Computed values

crystal; system; theory; remark; infrared intensity (per cell, summed over both in-plane directions) [km/mol]
low-cristobalite SiO2(101) (single-silanol coverage: 4.9 nm⁻²); "band of the Si-O stretch of OH bonded to Si (mixed with the motion of the slab's own bonds; one mode per cell) at the reacting site after the step O-H* + RuCp2 → O-Ru(C5H5)* + CpH, 1.6 nm² surface cell"; DFT (PBEsol); "not checked against measurements; the product may have lower forms; rough, from few k-points"; 230
H/Si(110) (H-capped everywhere but the reacting site); band of the bend of GeH bonded to Ge and two Si (2 modes per cell) at the reacting site before the step Cl* + H* → HCl(g) (at two bonded surface atoms (Ge-Cl and Ge-H)), 1.3 nm² surface cell; DFT (PBEsol); "not checked against measurements; rough, from few k-points"; 480